- Bi₄Y₃O₈Cl₅ in P4mm, No. 99: r2SCAN+rVV10 theoretical band gap 1.32 eV